t-phase (P42/nmc) HfO2 with Sc dopants on 6.25% of cation sites and both compensating (1.56%) and uncompensated (1.56%) vacancies on the O sublattice, stress-free, Hf30Sc2O62 SQS supercell, one configuration by r2SCAN+rVV10 (remark: not checked against measurements; the tetragonal cell is distorted, and is tetragonal only on average) -> mean optical permittivity 4.87
wurtzite ZnSe, 180° domain wall, (11-20) wall plane, armchair-type inversion domain boundary, (0001) biaxial strain -3% by r2SCAN+rVV10 (remark: not checked against measurements; small changes of the gap are unreliable) -> calculated band gap (of a single domain, on the supercell's k-mesh) 1.89 eV, calculated band gap (with the walls, on the supercell's k-mesh) 1.96 eV, valence band edge relative to a single domain's 0.00 eV, conduction band edge relative to a single domain's 0.07 eV